crystal  functional  shortest distance across the interface [Å]  interface dipole potential [eV]
P63/mcm Ti5Si3(10-10) on P63mc AlN(10-10)  r²SCAN+rVV10  2.02  0.0161